BiPr₂LaO₄I₄ in P4mm, No. 99 by r2SCAN (remark: 4f moments left out) -> net magnetization 0.00 μB/atom
trititanium aluminide in P6₃/mmc, No. 194 by PBEsol -> net magnetization 0.00 μB/atom